Computed values

crystal, symmetry, case, theory, remark, result
hexagonal Y3CF5, P-62m, -, DFT-r2SCAN, doubtful, mean electron mass 0.65 electron masses
rhombohedral Sc3InAlN5, R3m, [1-100] axis strained uniaxially by +2%, PET-OMat-S (machine-learned potential), -, volume 11.3 Å³ per atom
monoclinic ordered Cs0.5Rb0.5Cl4, Pc, -, HSE06@PBE, -, calculated band gap 3.85 eV
hexagonal Mn3Sn, P6_3/mmc, without spin polarization, DFT-PBEsol, -, lattice constant a 5.385 Å; lattice constant c 4.104 Å; density 9.138 g/cm³; mean distance to the nearest neighbour 2.456 Å
tetragonal ordered Ge0.1Si0.9, I-4m2, "uniaxially strained by +1.6% along [100], zero transverse strain", DFT-PBEsol, -, calculated band gap 0.30 eV
monoclinic NaLiVO2, Cm, -, DFT-PBE, -, density of states within about 0.4 eV of the Fermi level 0.446 states/eV per atom; largest spin moment on one atom 1.782 μB
bütschliite K2CaC2O6, -, biaxially strained by -3% in the (0001) plane, DFT (LDA), -, mean electron mass 0.83 electron masses
SiO2, Ima2, -0.8% biaxial strain in the (001) plane, DFT-PBEsol, doubtful, lattice constant a 9.744 Å; lattice constant b 8.575 Å; lattice constant c 5.139 Å; strain normal to the (001) plane -0.014 %